Formula	Case	Method	Remark	Result
missing O atom near the interface of amorphous Al₂O₃ with amorphous InGaZn₄O₇	5.0 Å into the amorphous InGaZn4O7 from interface 1, at a site bonded to 1 Ga + 3 Zn	DFT (r2SCAN)	one site in one model; shallow levels aren't counted; includes a wider rearrangement of the stack; a lower structure may be missing	stable charge with the Fermi level at the VBM of amorphous InGaZn4O7 2 e; stable charge with the Fermi level at the CBM of amorphous InGaZn4O7 0.00 e
polar orthorhombic (Pca21) ZrO2 with La on 6.25% of the cation sites, Ti on 3.12% of the cation sites and compensating vacancies on 1.56% of the O sites	stress-free, one quasi-random Zr29La2TiO63 cell	r2SCAN+rVV10	-	mean Born effective charge of La 4.33 e; mean Born effective charge of Zr 5.36 e; mean Born effective charge of Ti 5.24 e; mean Born effective charge of O -2.69 e